r²SCAN predicts that Ru3Co2NiCu2 (C222, orthorhombic) has a lattice constant a of 5.167 Å, a lattice constant b of 7.289 Å and a lattice constant c of 5.180 Å.

r²SCAN gives lead(IV) sulfide (PbS2) (Pa-3, cubic) a lattice constant a of 6.927 Å.

r²SCAN predicts that Sr2Rh3AgSb4 (P-4m2, tetragonal) has a lattice constant a of 4.645 Å and a lattice constant c of 10.62 Å.

r²SCAN predicts that V substituting for Co in CsCl-type CoSi (Pm-3m) (1 in 16) has a lattice constant a of 2.769 Å, a mean distance from the doped site to its 8 nearest neighbours of 2.406 Å and a change in volume per atom of 0.635 %.

r²SCAN predicts that Co2AgCu (R3m, rhombohedral) has a lattice constant a of 2.616 Å, a lattice constant c of 25.68 Å, a density of 9.465 g/cm³, a mean distance to the nearest neighbour of 2.492 Å and a shortest distance between two atoms of 2.404 Å.

GGA-PBEsol predicts that Ti5Pt (P2/m, monoclinic) has a lattice constant a of 4.312 Å, a lattice constant b of 3.273 Å, a lattice constant c of 7.104 Å, a density of 7.550 g/cm³, a mean distance to the nearest neighbour of 2.706 Å and a mean distance from Pt to its 8 nearest neighbours of 2.702 Å.

r²SCAN gives CaNi4Sn2 (I4/mcm, tetragonal) a lattice constant a of 7.642 Å and a lattice constant c of 7.789 Å.

r²SCAN predicts that Cd substituting for Ga in Ga2Al3N5 (Imm2) (1 in 10) has a lattice constant a of 3.129 Å, a lattice constant b of 15.73 Å, a lattice constant c of 4.450 Å, a mean distance from the doped site to its 4 nearest neighbours of 2.172 Å and a change in volume per atom of 1.455 %.

r²SCAN gives ordered YCuGe0.5Sn0.5 (P3m1, trigonal) a lattice constant a of 4.384 Å and a lattice constant c of 7.269 Å.

r²SCAN predicts that Si substituting for As (Si_As) (site 3 of 6) in GaBAs2 (P3m1, trigonal) (substitution level 1/24) has a lattice constant a of 3.680 Å, a lattice constant c of 18.42 Å, a mean distance from the doped site to its 4 nearest neighbours of 2.126 Å and a change in volume per atom of -0.586 %.

r²SCAN gives SrLaAuIn (F-43m, cubic) a lattice constant a of 7.793 Å.

r²SCAN predicts that Ta4CoP (P4/mcc, tetragonal) has a lattice constant a of 6.111 Å and a lattice constant c of 4.963 Å.

r²SCAN predicts that HfRu2FeC (P4/mmm, tetragonal) has a lattice constant a of 4.054 Å and a lattice constant c of 3.834 Å.

r²SCAN predicts that CsAsH (C2/m) has a lattice constant a of 12.15 Å, a lattice constant b of 5.696 Å and a lattice constant c of 5.139 Å.

r²SCAN predicts that Ru substituting for Sb (Ru_Sb) in famatinite Cu3SbS4 (I-42m, tetragonal) (substitution level 1/4) has a lattice constant a of 5.315 Å, a lattice constant c of 10.70 Å, a mean distance from the doped site to its 4 nearest neighbours of 2.238 Å and a change in volume per atom of -2.467 %.

r²SCAN gives Nb10Sn7 (P-31m) a lattice constant a of 8.268 Å and a lattice constant c of 5.637 Å.

r²SCAN predicts that Pd substituting for Ag (Pd_Ag) (site 2 of 3) in Ag3Cu5 (P4mm, tetragonal) (substitution level 1/12) has a lattice constant a of 2.795 Å, a lattice constant c of 13.91 Å, a mean distance from the doped site to its 12 nearest neighbours of 2.697 Å and a change in volume per atom of -0.565 %.

HSE gives Pd substituting for Ta (Pd_Ta) in orthorhombic lanthanum tantalate (doped with 25% palladium) a lattice constant a of 3.898 Å, a lattice constant b of 14.79 Å, a lattice constant c of 5.614 Å, a mean distance from the doped site to its 6 nearest neighbours of 1.983 Å and a change in volume per atom of -1.529 %.

r²SCAN gives Hf substituting for Sc (Hf_Sc) (site 1 of 2) in Sc8CuC4 (P-1, triclinic) (substitution level 1/16) a lattice constant a of 3.376 Å, a lattice constant b of 8.219 Å, a lattice constant c of 8.255 Å, a mean distance from the doped site to its 3 nearest neighbours of 2.217 Å and a change in volume per atom of -0.299 %.

r²SCAN predicts that a substitutional Hf impurity (Hf_Co) in cobalt (Co) (Fm-3m, cubic) (doped with 12.5% hafnium) has a lattice constant a of 3.634 Å, a mean distance from the doped site to its 12 nearest neighbours of 2.569 Å and a change in volume per atom of 10.56 %.

GGA-PBEsol predicts that HoCu2Si2 (I4/mmm, tetragonal) has a lattice constant a of 3.924 Å, a lattice constant c of 9.883 Å, a density of 7.601 g/cm³, a mean distance to the nearest neighbour of 2.478 Å and a shortest distance between two atoms of 2.334 Å. Experimentally, HoCu2Si2 (I4/mmm) has a = 3.951, c = 9.972 Å (ThCr2Si2 type, powder, 300 K, X-ray diffraction).

r²SCAN gives Ti substituting for W (Ti_W) (next to 2 Mo, 4 Pt and 6 W) in ordered W1.5Mo1.5Pt (P4mm, tetragonal) (substitution level 1/12) a lattice constant a of 3.961 Å, a lattice constant c of 7.902 Å, a mean distance from the doped site to its 12 nearest neighbours of 2.821 Å and a change in volume per atom of 0.064 %.

r²SCAN predicts that Te substituting for Cl (Te_Cl) in strontium copper oxychloride (Sr2CuO2Cl2) (I4/mmm, tetragonal) (substitution level 1/10) has a lattice constant a of 3.970 Å, a lattice constant c of 16.22 Å, a mean distance from the doped site to its 14 nearest neighbours of 3.405 Å and a change in volume per atom of 3.384 %.

r²SCAN gives CaPd2Sn (P63/mmc) a lattice constant a of 4.568 Å and a lattice constant c of 9.233 Å.